Calculated properties

AuCuGe4P4 (space group P2/c) was studied in DFT (r2SCAN), where its computed VBM–CBM gap equals 0.0 eV. Within TM, a Li substitutional on Mg (Li_Mg) in α-Mg2C3 (1 in every 16 substituted) (remark: doubtful: the moment doesn't fit the electron count, so bands are partly filled on this k-mesh) is found to have a total spin magnetic moment of the cell of 0.777 μ_B and a largest local magnetic moment (spin contribution) of 0.062 μ_B. S substituting for P (site 3 of 3) in Ga6P5As (space group P-4m2) (1 in 20) was studied in DFT (PBEsol), where its computed largest energy gap near the Fermi level equals 0.989 eV and its computed HOMO-LUMO energy gap ΔE_HL equals 0.000 eV. Within rMS-RPBEl, a W substitutional on Mo (W_Mo) in TaMoS3Te (space group P2/m) (1 in every 4 substituted) (remark: doubtful: it includes the strain energy of another functional's geometry) is found to have a ΔE_sub of 0.3 eV. A Zn substitutional on Co (Zn_Co) (site 9 of 11) in Co11Pd3 (space group P3m1) (3.03% Zn-doped) was studied in DFT (PBEsol), where its N(E) within ~0.4 eV of E_F equals 0.912 states/eV per atom, its spin polarization near the Fermi level equals -57.01 %, its total spin magnetic moment of the cell equals 55.45 μ_B and its largest local magnetic moment (spin contribution) equals 1.799 μ_B. body-centered cubic Au was studied in mBEEF, where its N(E) within ~0.4 eV of E_F equals 0.269 states/eV per atom. The (1 0 0) face of KNaCdSnS4 (space group I-4) (t_film = 17.4 Å) was studied in DFT (r2SCAN), where its conduction band minimum below the vacuum level equals 4.0 eV. Sb substituting for Ni in NiWO4 (space group P2/c) (1 in 4) was studied in AM05+U (remark: not the ground state), where its total spin magnetic moment of the cell equals 5 μ_B and its largest local magnetic moment (spin contribution) equals 1.743 μ_B. Within rev-vdW-DF2, a neutral Bi monovacancy (V_Bi) in Ba2Bi (space group I4/mmm) (30-site supercell) is found to have a N(E) within ~0.4 eV of E_F of 0.876 states/eV per atom. Within hybrid DFT (HSE06), Li3AcAsP (space group C2/m) is found to have a D_calc of 5.000 g cm⁻³, an average nearest-neighbor distance of 2.703 Å, a lattice parameter a of 16.16 Å, a unit-cell parameter b of 4.355 Å, a c lattice constant of 7.548 Å and a conventional unit-cell parameter β of 117.8 degrees. Within r²SCAN+SOC, an In substitutional on Zr (In_Zr) in ZrSi2 (space group C2/c) (1 in every 10 substituted) is found to have a N(E) within ~0.4 eV of E_F of 0.278 states/eV per atom. A Pt substitutional on Ni (Pt_Ni) in CoNiAl6 (space group P-6m2) (1 in every 4 substituted) was studied in DFT (LDA) (remark: doubtful: it includes the strain energy of another functional's geometry), where its ΔE_sub equals -0.8 eV. The (001) surface of MnGeO3 (space group C2/c) (7.7 Å film) was studied in HISS (remark: not the ground state), where its largest local magnetic moment (spin contribution) equals 4.449 μ_B. SrCaSnO4 (space group Cmcm) was studied in HSE06+BSE, where its refractive index n at 589 nm with electron-hole interaction equals 2.030. In2Al2NAs3 (space group Amm2) was studied in DFT (r2SCAN), where its volume per atom equals 22 Å³/atom. Within v2-sregTM, Ca5Ge3 (space group I4/mcm) (remark: doubtful: the average over energy may be far from the value at the Fermi level itself, and can even change the other way) is found to have a N(E) within ~0.4 eV of E_F of 0.521 states/eV per atom. L12 TaCo3 was studied in PBEsol+DMFT, where its largest persistent d-electron local moment in the paramagnet equals 0.212 μ_B and its max. d-shell μ_inst equals 1.439 μ_B. The (0 0 1) face of Sc2NiCu6 (space group C2/m) (t_film = 11.2 Å) was studied in r²SCAN+rVV10, where its surface energy σ equals 1.7 J/m^2. Within DFT (LDA), Ag substituting for Rh in IrRhZnAl (space group F-43m) (1 in 8) (remark: doubtful: it includes the strain energy of another functional's geometry) is found to have a ΔE_sub of 1.2 eV. An Ir substitutional on Lu (Ir_Lu) in LuTaO4 (space group P2/c) (1 in every 4 substituted) was studied in rev-vdW-DF2 (remark: doubtful: it includes the strain energy of another functional's geometry), where its ΔE_sub equals 9.0 eV. A Se substitutional on N (Se_N) (site 5 of 5) in ordered In0.8Al0.2N (space group R3m) (1 in every 15 substituted) was studied in WC, where its computed HOMO-LUMO energy gap ΔE_HL equals 0.000 eV. Within DFT (r2SCAN), LaGdCd6 (space group P-6m2) is found to have a volume per atom of 25 Å³/atom. Ga3SiCPN2 (space group Pm) was studied in DFT (r2SCAN), where its electron effective mass m* equals 0.25 m_e. Within hybrid DFT (HSE06), the (0 0 1) face of IrCo8 (space group I4/mmm) (t_film = 5.3 Å) (remark: doubtful: the cells may be in different spin or electronic states, so their differences needn't come from the stated change) is found to have a N(E) within ~0.2 eV of E_F of 0.166 states/eV per atom, a spin polarization near the Fermi level of 7.63 % and a largest local magnetic moment (spin contribution) of 2.221 μ_B.